Calculated properties

Formula, Space group, Case, Functional, Total magnetic moment difference (cell with one vacancy minus perfect cell) [μ_B]
Ni2CoTi, "Amm2, No. 38", neutral missing nickel atom (VNi), DFT (r2SCAN), -0.17
InSiS3, "P-31m, No. 162", neutral missing silicon atom (VSi), r2SCAN+rVV10, 0.00
PdNiCuO4, "Imma, No. 74", neutral missing oxygen atom (VO), DFT (r2SCAN), 0.00
ZnAg2SiO4, "Pc, No. 7", neutral missing zinc atom (VZn), DFT (r2SCAN), 0.00